Calculated properties

DFT-r2SCAN run on TiTa6Mo5 (space group No. 65) finished: mean net atomic charge of Ti from Bader analysis = 1.05 e, mean net atomic charge of Ta from Bader analysis = 0.40 e, mean net atomic charge of Mo from Bader analysis = -0.68 e
DFT-r2SCAN run on AcCoIO6 (space group No. 149) finished: formation energy from the elements = -1.60 eV/atom